First-principles data

| Formula | Space group | Functional | Density of states at the Fermi energy [per eV per atom] |
|---|---|---|---|
| LaNiRhGaSb | #129 | r2SCAN | 0.60 |